First-principles data

According to HSE06-D3//r²SCAN+rVV10, Zr(NEtMe)4 adsorbed on Si(100)-(2×1), with one OH and one H on each dimer, and every OH on the same side of the row (coverage 0.42 per nm², reacted: ZrC12H33N4 (with H from the surface, on O)) (remark: not checked against measurements; other products may be lower) has a reactive chemisorption energy, gas-phase reference (negative = exothermic) of -2.52 eV.
According to rev-vdW-DF2//r²SCAN+rVV10, AlMe3 adsorbed on Ge(100)-(2×1), with one SH and one H on each dimer, and every SH on the same side of the row (coverage 0.78 per nm², reacted: split into AlC2H7S (with SH from the surface, unbound) and CH3 (on Ge), 1 Al-C bond opened) (remark: not checked against measurements; counts from the monomer, though the vapour can be largely dimers; other products may be lower) has a reactive chemisorption energy, gas-phase reference (negative = exothermic) of -0.86 eV.
According to RPBE-D3//r²SCAN+rVV10, NH adsorbed on β-Si3N4(0001) with 6.0 NH2 and 6.0 NH per nm² (coverage 0.67 per nm², reacted: N2H3 (with NH2 from the surface, on Si)) (remark: not checked against measurements; other products may be lower) has a reactive chemisorption energy, gas-phase reference (negative = exothermic) of -2.52 eV.
At the ωB97M-V//r²SCAN+rVV10 level, GeF4 adsorbed on the α-cristobalite SiO2 (101) surface (4.9 single silanols nm⁻²) (coverage 0.61 per nm², reacted: split into GeOHF3 (with OH from the surface, unbound) and F (on Si), 1 Ge-F bond opened) (remark: the same calculation in r2SCAN+rVV10 missed its lab check; other products may be lower) shows a reactive chemisorption energy, gas-phase reference (negative = exothermic) of -0.88 eV.
According to r²SCAN+rVV10, HfCl4 adsorbed on AlN(0001), with OH on three in four of the top Al atoms and H2O on the rest (coverage 1.00 per nm², reacted: split into HfCl3 (on O) and Cl (unbound), 1 Hf-Cl bond opened) (remark: not checked against measurements; the slab has an unscreened polarization field; the surface is metastable, as it has a lower form; other products may be lower) has a reactive chemisorption energy, gas-phase reference (negative = exothermic) of -2.51 eV.
At the rev-vdW-DF2//r²SCAN+rVV10 level, CF2 adsorbed on Si0.5Ge0.5(100) with OH on the Si and H on the Ge of each dimer, on alternate sides of the row (coverage 0.82 per nm², reacted: its C on 1 Ge and 1 Si, inserted into a surface bond, and in the surface 1 Ge-Si bond opened) (remark: not checked against measurements; one random arrangement of the alloy; other products may be lower) shows a reactive chemisorption energy, gas-phase reference (negative = exothermic) of -2.41 eV.
At the r²SCAN+rVV10 level, HF precursor or reactant on an unpassivated β-Ga2O3(010) surface (coverage 0.73 per nm², reacted: split into F (on Ga) and H (on O), 1 F-H bond opened) (remark: not checked against measurements; the surface is metastable, as it has a lower form) shows a reactive chemisorption energy, gas-phase reference (negative = exothermic) of -2.62 eV.
According to r²SCAN+rVV10, Hf(MeCp)2Me(OMe) adsorbed on Mo(110), with half a layer of O in threefold hollows (2×1) (coverage 0.55 per nm², reacted: split into HfC13H17O (on Mo and O) and CH3 (on Mo), 1 Hf-C bond opened) (remark: not checked against measurements; other products may be lower) has a reactive chemisorption energy, gas-phase reference (negative = exothermic) of -2.48 eV.
At the RPBE-D3//r²SCAN+rVV10 level, ClF3 adsorbed on hydroxylated m-HfO2(-111), 2.3 terminal + 2.3 bridging OH nm⁻² (coverage 0.76 per nm², reacted: split into F2Cl (on Hf) and F (on Hf), 1 Cl-F bond opened) (remark: not checked against measurements; other products may be lower) shows a reactive chemisorption energy, gas-phase reference (negative = exothermic) of -2.41 eV.
At the HSE06-D3//r²SCAN+rVV10 level, CO adsorbed on amorphous Si2N2O with 1.7 NH2, 3.4 OH and 3.4 NH per nm² (coverage 0.85 per nm², reacted: CH2NO (with NH2 from the surface, on Si)) (remark: not checked against measurements; one small patch, and a learned potential made the glass; the surface is metastable, as it has a lower form; other products may be lower) shows a reactive chemisorption energy, gas-phase reference (negative = exothermic) of -0.43 eV.
At the rev-vdW-DF2 level, SiH3(OH) adsorbed on bare Cu(111) (coverage 1.14 per nm², reacted: split into SiOH3 (on Cu) and H (on Cu), 1 Si-H bond opened) (remark: the same calculation in r2SCAN+rVV10 missed its lab check; other products may be lower) shows a reactive chemisorption energy, gas-phase reference (negative = exothermic) of -0.80 eV.
At the RPBE level, Br2 adsorbed on the clean Co(0001) surface (coverage 1.19 per nm², reacted: split into 2 × Br (on Co), 1 Br-Br bond opened) (remark: the same calculation in r2SCAN+rVV10 missed its lab check) shows a reactive chemisorption energy, gas-phase reference (negative = exothermic) of -3.55 eV.
According to HSE06-D3//r²SCAN+rVV10, adsorbed SiF2 on a bare α-Al2O3 (0001) surface (coverage 0.73 per nm², reacted: split into Si (on O) and 2 × F (on Al), 2 Si-F bonds opened) (remark: not checked against measurements; other products may be lower) has a reactive chemisorption energy, gas-phase reference (negative = exothermic) of -3.76 eV.
According to rev-vdW-DF2, CF2 adsorbed on Ru(0001), with a full layer of H in fcc hollows (coverage 0.99 per nm², reacted: CHF2 (with H from the surface, on Ru)) (remark: not checked against measurements; other products may be lower) has a reactive chemisorption energy, gas-phase reference (negative = exothermic) of -1.85 eV.
According to vdW-DF2, W(CO)6 adsorbed on the clean Ta(110) surface (coverage 0.81 per nm², reacted: split into WC5O5 (on Ta) and CO (on Ta), 1 W-C bond opened) (remark: the same calculation in r2SCAN+rVV10 missed its lab check; other products may be lower) has a reactive chemisorption energy, gas-phase reference (negative = exothermic) of -4.95 eV.
According to rev-vdW-DF2//r²SCAN+rVV10, SiH3(NiPr2) adsorbed on hydroxylated wurtzite ZnO(10-10), with 3.0 terminal OH, 3.0 bridging OH and 3.0 H2O per nm² (coverage 0.75 per nm², reacted: SiC6H18N (with H from the surface, on O), 1 Si-H bond opened and 1 N-H bond formed) (remark: not checked against measurements; other products may be lower) has a reactive chemisorption energy, gas-phase reference (negative = exothermic) of -0.76 eV.